crystal, symmetry, theory, average DOS within approximately ±0.2 eV of the Fermi level [states/eV per atom]
Ti3Mo3Ge2Si, P-62m, LAK, 0.760